DFT results

Within DFT-HSE06, a C-on-N substitution in hexagonal boron nitride (at the measured lattice, charge 0, spin 1/2, about D3h symmetry, nucleus: B with 3 N at 1.44 to 1.45 Å, 3.85 Å from the atom with the most spin, mean of 6 alike) (remark: in a test radical the isotropic part was over 25% off the all-electron value) is found to have a ¹¹B isotropic HFCC of -1.50 MHz and an A_dip(¹¹B) (A∥ = A_iso + 2A_dip) of 0.38 MHz.